When LaHfPd2Ga2 in P-3m1 is calculated with r2SCAN meta-GGA, the density of states within about 0.2 eV of the Fermi level is 0.734 states/eV per atom, the Drude plasma energy (mean over directions) is 3.827 eV, the Drude plasma energy (in the basal plane) is 4.229 eV, the Drude plasma energy (along c) is 2.858 eV, the resistivity times mean free path, ρλ (mean over directions) is 15.07 10⁻¹⁶ Ω m² and the resistivity times mean free path, ρλ (in the basal plane) is 14.10 10⁻¹⁶ Ω m².
When D03 Fe3Ga (under 4 GPa pressure) is calculated with DFT-LDA, the lowest optical phonon at the zone centre (negative if imaginary) is 218.9 cm⁻¹.
When cubic calcium difluoride (+3.38% shear, axes [110] and [001]) is calculated with HSE06 hybrid DFT, the lowest optical phonon at the zone centre (negative if imaginary) is 233.0 cm⁻¹.
When orthorhombic C1 Hf1 N1 Ti2 in Imm2 is calculated with r2SCAN+SOC, the density of states within about 0.4 eV of the Fermi level is 0.394 states/eV per atom and the energy of mixing from HfTi2N2 and HfTi2C2 in the Immm structure is -27.15 meV/atom.
We ran DFT (PBEsol) on rhombohedral ordered Zr0.5Hf0.5N in R-3m (with the lattice vectors of YHfN2) (remark: doubtful: two programs disagree under PBEsol) and found that its Drude plasma energy (along c) is 6.736 eV.
We ran DFT (PBEsol) on monoclinic Ir1 Na4 O4 in C2/m and found that its lowest optical phonon at the zone centre (negative if imaginary) is 106.5 cm⁻¹.
When orthorhombic Pt1 Rh1 V1 W1 in Pmmm is calculated with DFT (PBEsol), the Poisson's ratio (Hill average) is 0.266, the longitudinal speed of sound in a polycrystal is 5.745 km/s, the transverse speed of sound in a polycrystal is 3.245 km/s and the elastic Debye temperature is 445.0 K.
We ran r2SCAN meta-GGA on orthorhombic Nb1 Pt8 V1 in Cmmm and found that its density of states within about 0.2 eV of the Fermi level is 0.940 states/eV per atom.
When monoclinic Cd3 Ga3 S2 Sb3 Se1 in Cm is calculated with mBEEF, the hole mass (harmonic mean over directions) is 0.111 m_e.
We ran HSE06 hybrid DFT on tetragonal F4 O2 Rb2 S1 in I4/mmm and found that its lowest optical phonon at the zone centre (negative if imaginary) is 63.79 cm⁻¹.
When orthorhombic Ba1 Bi2 Ca1 Zn1 in Cmc21 is calculated with r2SCAN meta-GGA, the longest distance from Ca to its first shell of neighbours is 3.281 Å.
When orthorhombic Ca1 S4 Zn3 in Amm2 is calculated with r2SCAN-L (remark: doubtful), the hole mass (harmonic mean over directions) is 0.627 m_e.
When WZ indium monophosphide is calculated with PET-OMAD-S (machine-learned potential), the lowest optical phonon at the zone centre (negative if imaginary) is 52.42 cm⁻¹.
We ran AM05 on tetragonal Br2 Cl4 Hf1 Rb2 in I4/m (remark: doubtful: it includes the strain energy of another functional's geometry) and found that its formation energy is -1.9 eV per atom.
When cubic C2 Ge1 N4 in Pn-3m is calculated with PET-MAD-S 1.6+D3(BJ) (machine-learned potential), the lowest optical phonon at the zone centre (negative if imaginary) is -192.2 cm⁻¹.
When tetragonal Se1 Ti1 Y1 in P4/nmm is calculated with TM, the theoretical band gap is 0.0 eV.
We ran MACE-MPA-0 (machine-learned potential) on tetragonal Ba1 Mg3 Te4 in P4/mmm and found that its volume is 32 Å³ per atom.
When rhombohedral In1 S2 Y1 in R3m is calculated with DFT (PBEsol), the lowest optical phonon at the zone centre (negative if imaginary) is 45.44 cm⁻¹.
We ran PET-OMat-S (machine-learned potential) on hexagonal Ge2 Ni6 Si1 in P-62m and found that its formation energy is -0.4 eV per atom.
When Zn2ScPd3 in P4/mmm is calculated with DFT (PBEsol), the density of states within about 0.2 eV of the Fermi level is 0.307 states/eV per atom, the Drude plasma energy (mean over directions) is 5.097 eV, the Drude plasma energy (in the basal plane) is 5.895 eV, the resistivity times mean free path, ρλ (mean over directions) is 14.31 10⁻¹⁶ Ω m² and the resistivity times mean free path, ρλ (in the basal plane) is 11.04 10⁻¹⁶ Ω m².
When rhombohedral H2 Hf1 Te1 in R3m is calculated with DFT (PBEsol), the elastic constant C33 is 218.4 GPa, the elastic constant C44 is 43.70 GPa, the Poisson's ratio (Hill average) is 0.234, the longitudinal speed of sound in a polycrystal is 4.412 km/s, the transverse speed of sound in a polycrystal is 2.600 km/s and the elastic Debye temperature is 360.3 K.
We ran r2SCAN meta-GGA on Rb2NbSeCl5 in I4mm (remark: without LO-TO splitting) and found that its highest zone-center phonon frequency is 344 cm⁻¹.
We ran PET-OMat-S (machine-learned potential) on CdHg2Zn2Se5 in I-4m2 (-1% biaxial strain in the (001) plane) (remark: without LO-TO splitting) and found that its highest zone-center phonon frequency is 204 cm⁻¹.
We ran LAK on cubic Ni1 P4 Pd3 Ru4 in P-43m (remark: doubtful: it includes the strain energy of another functional's geometry) and found that its formation energy is -0.5 eV per atom.